DFT results

PBEsol ΔSCF on r²SCAN+rVV10 geometries gives an Al atom (bonded to 3 N, and to O of the surface) of intact adsorbed Al(NMe2)3 on hydroxylated α-cristobalite SiO2(101) (single silanols, 4.9 OH/nm²) (θ = 0.61 nm⁻²) (remark: its lab check passed, but had no case like this; its calibration, in a metal, may not carry over; at best metastable, as a reacted form is lower) an Al 2p3/2 BE (vs. E_vac of the adsorbate-free surface, one-point calibration to experiment) of 79.02 eV. PBEsol on r²SCAN geometries gives one impact of a neutral 25 eV Ar atom on fluorinated m-HfO2(-111) slab with F coverage of 18.3 nm⁻² (incident along the normal, aimed at a point 0.1 Å from the highest Hf atom, on a line that passes 0.54 Å from F 1.8 Å above the top and 0.10 Å from Hf at the top, slab at 0 K, at the moment of the greatest force on the projectile) (remark: not checked against measurements; one trajectory, not a mean) a potential energy V (zero for the slab at rest with the projectile far away) of 8.63 eV. r2SCAN meta-GGA predicts that a Zn atom (neighbours O at 1.86, 1.90 and 2.05 Å; nearest metal In at 2.95 Å; 1.92 Å from the defect) at an O vacancy (charge +1; the missing O was bonded to 1 In and 3 Zn; nearest metals Zn at 1.9 Å, Zn at 2.1 Å, In at 2.1 Å, Zn at 2.5 Å and Ga at 3.3 Å) in glassy InGaZnO4 (remark: not checked against measurements; a learned potential made the glass; it may ionize in a larger cell; the isotropic part lacks core polarization; this form is never the stable one in HSE06) has a ⁶⁷Zn isotropic hyperfine parameter A_iso of 158 MHz, a principal ⁶⁷Zn hyperfine coupling constant of smallest magnitude of 150 MHz, a ⁶⁷Zn HFC tensor principal value of intermediate magnitude of 153 MHz and a largest-magnitude principal value of the ⁶⁷Zn hyperfine tensor of 170 MHz. r²SCAN+rVV10//rev-vdW-DF2 gives CCHO on Ru(10-15) (remark: the same calculation in rev-vdW-DF2 missed its lab check) a formation energy taking CH4(g), H2O(g) and H2(g) as reference states of 1.48 eV. r²SCAN+rVV10 gives the reaction O-H* + Hf(NO3)4 → O-Hf(NO3)3* + HNO3 on hydroxylated m-ZrO2(-111) surface (4.5 bridging OH/nm²) (slab cell with a surface area of 1.33 nm²) (remark: this method missed its lab check on barriers; a higher saddle may lie on the way; a lower path may exist; includes a rearrangement of the surface; the adsorbed molecule has a nearly broken bond; the saddle may be that of another motion) an activation energy from the adsorbed state of 1.68 eV. r²SCAN+rVV10 predicts that the reaction HfCp2Cl2 → Hf(C5H5)2Cl* + Cl* (opening one of the surface's Si-Si bonds; HfCp2Cl2 = dichlorobis(cyclopentadienyl)hafnium) on Si(100)-(2×1), with one H on each dimer atom (1.18 nm² cell) (remark: not checked against measurements) has an adsorbed-product state energy with respect to the isolated reactants of 0.21 eV. r²SCAN on r²SCAN+rVV10 geometries gives a surface Mo atom (bonded to 10 Mo, and to Ti of the adsorbate; level with the adsorbate-free surface's top heavy atom; one of 2 alike) beside the adsorbed product of the step TiCl2* → TiCl* + Cl* (earlier: TiCl4 dissociates at its bond to Cl, then the fragment gives Cl to the face) on Mo(110) (clean surface) (θ = 0.89 nm⁻²) (remark: the product may have lower forms) a ground-state q_Bader(Mo) of -0.22 e, a Bader charge on Mo in the core-hole state, including the charge of the hole of -0.68 e and an initial-state Mo 3d5/2 CLS range over like atoms (max − min) of 0.06 eV.